DFT results

At the DFT (r2SCAN) level, Sc3Hf2ZrNi6 (space group C2/m, no. 12) shows an average distance from Zr to its 14 nearest neighbors of 2.931 Å and an average distance from Hf to its 14 nearest neighbors of 2.912 Å.